[PBE+D3(BJ)] monoclinic ordered Sb2Se1.5Te1.5 (Pm, monoclinic), sheet, 3 layers (remark: doubtful): cleavage energy = 0.4 J m⁻²
[GGA-PBE] monoclinic ordered SnS1.25Se0.75 (Cm, monoclinic), neutral vacancy on the S sublattice (site 2 of 4), 24-atom cell, from the pure elements (remark: doubtful: it includes the strain energy of another functional's geometry): E_form = 1.3 eV
[PET-OMAD-S (machine-learned potential)] trigonal Pb3SSeTe (P3m1, trigonal): elastic constant C44 = 42.86 GPa
[PET-OMAD-S (machine-learned potential)] monoclinic ordered Hf0.25Zr0.25Ti0.5Si2 (Cm, monoclinic), neutral Ti antisite on the Si site (site 2 of 6), 24-atom cell, from the pure elements: E_form = -0.1 eV